Compound & System & Theory & Remark & Adsorption energy (negative if bound) [eV] \\
\hline
Sn(NMe2)4 adsorbed on amorphous SiO2 with 4.1 OH per nm² & 0.69 intact molecules per nm² & ωB97M-V//r2SCAN+rVV10 & the same calculation in r2SCAN+rVV10 missed its lab check; one small patch, and a learned potential made the glass; the surface is metastable, as it has a lower form; at best metastable, as a reacted form is lower in r2SCAN+rVV10 & -1.48 \\